DFT results

When IrCp(CO) adsorbed on Ir(211) is calculated with rev-vdW-DF2, the net Bader charge of the adsorbate is -0.15 e, the ΔΦ$_{ads}$ at an area of 1.09 nm² per adsorbate is -0.78 eV and the wavenumber of the stiffest harmonic adsorbate mode is 3116 1/cm. When Ru(dmpd) adsorbed on Ru(0001) (dmpd: 2,4-dimethylpentadienyl) is calculated with rev-vdW-DF2, the net Bader charge of the adsorbate is -0.24 e, the ΔΦ$_{ads}$ at an area of 1.02 nm² per adsorbate is -1.15 eV and the wavenumber of the stiffest harmonic adsorbate mode is 3117 1/cm. When CHNC adsorbed on Co(0001) is calculated with rev-vdW-DF2, the net Bader charge of the adsorbate is -0.89 e, the ΔΦ$_{ads}$ at an area of 0.85 nm² per adsorbate is -0.01 eV and the wavenumber of the stiffest harmonic adsorbate mode is 2913 1/cm. When Al(EtCp)(CH3) adsorbed on Al/Ni-terminated NiAl(110) is calculated with rev-vdW-DF2, the net Bader charge of the adsorbate is 0.35 e, the ΔΦ$_{ads}$ at an area of 0.94 nm² per adsorbate is -0.60 eV and the wavenumber of the stiffest harmonic adsorbate mode is 3121 1/cm. When Ni(PF$_{3}$)$_{3}$ adsorbed on the NiSi (010) facet terminated by nickel and silicon (b axis shortest, c axis longest) is calculated with rev-vdW-DF2 (remark: the surface itself rearranges), the net Bader charge of the adsorbate is -0.29 e, the ΔΦ$_{ads}$ at an area of 1.73 nm² per adsorbate is 0.07 eV and the wavenumber of the stiffest harmonic adsorbate mode is 847 1/cm. We ran r2SCAN+rVV10 on TaCl$_{5}$ on fluorinated α-Al$_{2}$O$_{3}$(0001) with 15.3 bridging F/nm² (non-dissociative adsorption, θ = 0.73 nm⁻²) and found that its net Bader charge of the adsorbate is 0.03 e and its ΔE$_{vac}$ on adsorption is -0.19 eV. We ran rev-vdW-DF2 on CH$_{2}$CHCH$_{2}$-precovered Rh(111) (3.0 CH$_{2}$CHCH$_{2}$ per nm²) with adsorbed NH$_{2}$NH (simulation cell of 1.01 nm² in the surface plane) and found that its net Bader charge of the adsorbate is -0.20 e, its adsorption-induced work function shift Δφ is -0.51 eV and its wavenumber of the stiffest harmonic adsorbate mode is 3346 1/cm. We ran rev-vdW-DF2 on SiC adspecies on the Al termination of CuAl$_{2}$(001) (theta phase) and found that its net Bader charge of the adsorbate is -2.21 e, its ΔΦ$_{ads}$ at an area of 1.46 nm² per adsorbate is 0.15 eV and its wavenumber of the stiffest harmonic adsorbate mode is 828 1/cm. We ran r2SCAN+rVV10 on C$_{2}$H$_{4}$/β-Si$_{3}$N$_{4}$(0001) with 6.0 OH and 6.0 NH per nm² (non-dissociative adsorption, θ = 0.67 nm⁻²) (remark: the surface is metastable, as it has a lower form) and found that its net Bader charge of the adsorbate is 0.02 e and its ΔE$_{vac}$ on adsorption is -0.10 eV. We ran rev-vdW-DF2 on CH$_{3}$N(CH$_{2}$)CH$_{2}$C(CH$_{3}$)(O)O on Cu(111) and found that its net Bader charge of the adsorbate is -0.92 e, its ΔΦ$_{ads}$ at an area of 0.9 nm² per adsorbate is -1.25 eV and its wavenumber of the stiffest harmonic adsorbate mode is 3105 1/cm. When Sc(cyclo[CCHCHCHCH]) adsorbed on Sc/Si-terminated ScSi(010) (axes c < a < b) is calculated with rev-vdW-DF2 (remark: the program warned about an electronic state), the net Bader charge of the adsorbate is -0.46 e, the ΔΦ$_{ads}$ at an area of 1.16 nm² per adsorbate is 0.10 eV and the wavenumber of the stiffest harmonic adsorbate mode is 3128 1/cm. When HfCl$_{4}$ adsorbed on an amorphous Si$_{2}$N$_{2}$O surface terminated with 1.7 NH$_{2}$, 3.4 OH and 3.4 NH groups per nm² (non-dissociative adsorption, θ = 0.85 nm⁻²) is calculated with r2SCAN+rVV10 (remark: one small patch, and a learned potential made the glass; the surface is metastable, as it has a lower form), the net Bader charge of the adsorbate is -0.12 e and the ΔE$_{vac}$ on adsorption is 1.21 eV. When AlMe3 adsorbed on amorphous SiO2 with 4.1 OH per nm² (coverage 0.69 per nm², intact) is calculated with r2SCAN+rVV10 (remark: one small patch, and a learned potential made the glass; the surface is metastable, as it has a lower form; at best metastable, as a reacted form is lower in r2SCAN+rVV10), the net Bader charge of the adsorbate is 0.03 e and the ΔE$_{vac}$ on adsorption is 0.50 eV. We ran rev-vdW-DF2 on TiCl$_{4}$ adsorbed on the Cl-precovered Si-terminated C54-TiSi$_{2}$(111) surface (10.3 Cl/nm²) (simulation cell of 1.36 nm² in the surface plane) (remark: the surface itself rearranges; the layer rearranges into a lower form than its reference; it may split as it lands; may include a further rebuilding of the surface) and found that its net Bader charge of the adsorbate is 0.00 e, its adsorption-induced work function shift Δφ is -0.04 eV and its wavenumber of the stiffest harmonic adsorbate mode is 491 1/cm. We ran rev-vdW-DF2 on SiCl2I adsorbed on Si-terminated tetragonal WSi2(112) and found that its net Bader charge of the adsorbate is -0.28 e, its ΔΦ$_{ads}$ at an area of 1.24 nm² per adsorbate is 0.33 eV and its wavenumber of the stiffest harmonic adsorbate mode is 530 1/cm. We ran r2SCAN+rVV10 on MeNH2 adsorbed on bare anatase TiO2(101) (coverage 0.86 per nm², intact) and found that its net Bader charge of the adsorbate is 0.12 e and its ΔE$_{vac}$ on adsorption is -0.81 eV. When RhCp(CO) adsorbed on Si-terminated MnP-type RhSi(011) (axes b < a < c) is calculated with rev-vdW-DF2, the net Bader charge of the adsorbate is -0.25 e, the ΔΦ$_{ads}$ at an area of 1.58 nm² per adsorbate is -0.58 eV and the wavenumber of the stiffest harmonic adsorbate mode is 3159 1/cm. When Mo(cyclo[CCHCHCHCHCH]) adsorbed on Si-terminated Mo3Si(110) is calculated with rev-vdW-DF2, the net Bader charge of the adsorbate is -0.38 e, the ΔΦ$_{ads}$ at an area of 1.35 nm² per adsorbate is -0.59 eV and the wavenumber of the stiffest harmonic adsorbate mode is 3116 1/cm. We ran r2SCAN+rVV10 on the O$_{3}$/monoclinic HfO$_{2}$($\bar{1}$11) adsorption system, bare surface (non-dissociative adsorption, θ = 0.76 nm⁻²) and found that its net Bader charge of the adsorbate is -0.75 e, its ΔE$_{vac}$ on adsorption is 0.23 eV and its size of the Hirshfeld-partitioned spin moment on the adsorbed species is 0.93 μ_B. When AlBr$_{2}$ on Mo(110) is calculated with rev-vdW-DF2 (remark: some starts fell apart, so it may be short-lived), the net Bader charge of the adsorbate is 0.04 e, the ΔΦ$_{ads}$ at an area of 1.12 nm² per adsorbate is 0.05 eV and the wavenumber of the stiffest harmonic adsorbate mode is 354 1/cm. When benzaldehyde adsorbed on W(110), with half a layer of O in threefold hollows (2×1) (non-dissociative adsorption, θ = 0.88 nm⁻²) is calculated with r2SCAN+rVV10, the net Bader charge of the adsorbate is -0.84 e and the ΔWF on adsorption is -0.18 eV. We ran rev-vdW-DF2 on Al(CH$_{3}$CH(CH$_{2}$)CH$_{3}$)3I(ads) on Al$_{3}$Ti(110) (Al termination) and found that its net Bader charge of the adsorbate is -0.85 e, its ΔΦ$_{ads}$ at an area of 1.87 nm² per adsorbate is 0.21 eV and its wavenumber of the stiffest harmonic adsorbate mode is 3002 1/cm. When atomic N adsorbed on bare bixbyite In2O3(111) (adsorbate loading of 0.56 per nm²) is calculated with r2SCAN+rVV10 (remark: the gap nearly closes, so it's sensitive to the cell and method; a bond of the surface opens), the net Bader charge of the adsorbate is -0.13 e, the ΔE$_{vac}$ on adsorption is -0.22 eV and the size of the Hirshfeld-partitioned spin moment on the adsorbed species is 1.07 μ_B. We ran r2SCAN+rVV10 on MoF$_{6}$ adsorbate on a bare α-MoO$_{3}$(010) slab (non-dissociative adsorption, θ = 0.77 nm⁻²) and found that its net Bader charge of the adsorbate is -0.02 e and its ΔE$_{vac}$ on adsorption is -0.11 eV. We ran r2SCAN+rVV10 on O$_{2}$ adsorbed on hydroxylated wurtzite ZnO(10$\bar{1}$0), with 3.0 terminal OH, 3.0 bridging OH and 3.0 H$_{2}$O per nm² (non-dissociative adsorption, θ = 0.75 nm⁻²) and found that its net Bader charge of the adsorbate is -0.02 e, its ΔE$_{vac}$ on adsorption is -0.02 eV and its size of the Hirshfeld-partitioned spin moment on the adsorbed species is 1.97 μ_B. We ran r2SCAN+rVV10 on SiF4 adsorbed on Ge(100)-(2×1), with one H on each dimer atom (coverage 0.78 per nm², intact) and found that its net Bader charge of the adsorbate is -0.05 e and its ΔE$_{vac}$ on adsorption is 0.05 eV. We ran rev-vdW-DF2 on CH3NH adsorbed on Si-terminated hexagonal MoSi2(10-11) and found that its net Bader charge of the adsorbate is -0.68 e, its ΔΦ$_{ads}$ at an area of 1.07 nm² per adsorbate is -0.57 eV and its wavenumber of the stiffest harmonic adsorbate mode is 3248 1/cm. We ran r2SCAN+rVV10 on Sn(NMe2)4 adsorbed on fluorinated β-Ga2O3(010), with 2.9 terminal F and 8.7 bridging F per nm² (non-dissociative adsorption, θ = 0.73 nm⁻²) (remark: the surface is metastable, as it has a lower form) and found that its net Bader charge of the adsorbate is 0.46 e and its ΔE$_{vac}$ on adsorption is -1.51 eV. When RuF4 adsorbed on F-precovered (11.2 nm⁻²) Al-terminated RuAl(100) (surface cell area 1.07 nm²) is calculated with rev-vdW-DF2 (remark: the surface itself rearranges; the layer rearranges into a higher form than its reference, and a lower one may exist), the net Bader charge of the adsorbate is -2.54 e, the adsorption-induced work function shift Δφ is -0.55 eV and the wavenumber of the stiffest harmonic adsorbate mode is 485 1/cm. We ran rev-vdW-DF2 on COH on Ni(111) and found that its net Bader charge of the adsorbate is -0.26 e, its ΔΦ$_{ads}$ at an area of 0.85 nm² per adsorbate is -0.43 eV and its wavenumber of the stiffest harmonic adsorbate mode is 3543 1/cm. When adsorbed TiCl$_{4}$ on clean InP(110) (non-dissociative adsorption, θ = 0.68 nm⁻²) is calculated with r2SCAN+rVV10, the net Bader charge of the adsorbate is -0.45 e and the ΔE$_{vac}$ on adsorption is 0.47 eV. We ran r2SCAN+rVV10 on the AlCl3/cubic TaN(100) adsorption system (bare surface, distorted) (molecular adsorption, coverage 0.65 nm⁻²) (remark: the thin slab distorts; the surface is metastable, as it has a lower form) and found that its net Bader charge of the adsorbate is 0.04 e and its ΔWF on adsorption is 0.49 eV.